Task: estimate the GFN1-xTB (tight binding) result for Ga4AlN5 (R3m).
Answer: volume 12.8 Å³/atom